{"compound": "V3Cr5", "space_group": "P4/mmm", "system": "+2% biaxial strain in the (110) plane, other dimensions held", "method": "r2SCAN", "remark": "doubtful", "energy relative to the unstrained cell [meV/atom]": 15.69}
{"compound": "oxide argyrodite Li6PO5Br", "system": "ε_biax = +0.5% in the (001) plane", "method": "r2SCAN", "energy relative to the unstrained cell [meV/atom]": 0.153, "mean in-plane stress, positive in tension [GPa]": 0.617}
{"compound": "tetragonal Pd2AuMg", "space_group": "P4_2/mmc", "system": "uniaxial [110] strain of +1.5%", "method": "PET-MAD-S 1.6 (machine-learned potential)", "energy relative to the unstrained cell [meV/atom]": 1.079, "uniaxial stress, positive in tension [GPa]": 1.467}
{"compound": "monoclinic FeCo3Pt", "space_group": "P2_1/m", "system": "+1.5% biaxial strain in (001), no Poisson relaxation", "method": "PET-OMat-S (machine-learned potential)", "energy relative to the unstrained cell [meV/atom]": 6.358, "mean in-plane stress, positive in tension [GPa]": 5.468}
{"compound": "rhombohedral CdHg3S2Te2", "space_group": "R3m", "system": "uniaxial [1-100] strain of -2%", "method": "PBEsol", "energy relative to the unstrained cell [meV/atom]": 1.300, "uniaxial stress, positive in tension [GPa]": -0.749}
{"compound": "cubic Sc2Ni6B", "space_group": "Fm-3m", "system": "uniaxial [110] strain of +1.6%", "method": "PET-OMat-S (machine-learned potential)", "energy relative to the unstrained cell [meV/atom]": 0.940, "uniaxial stress, positive in tension [GPa]": 1.504}
{"compound": "kesterite Cu2ZnSnSe4", "space_group": "I-4", "system": "-2% uniaxial strain along [100]", "method": "r2SCAN", "energy relative to the unstrained cell [meV/atom]": 1.352, "uniaxial stress, positive in tension [GPa]": -0.884}
{"compound": "TlSe-type In0.5Ga0.5Se", "system": "uniaxial [110] strain of +0.8%", "method": "LDA", "energy relative to the unstrained cell [meV/atom]": 0.211, "uniaxial stress, positive in tension [GPa]": 0.347}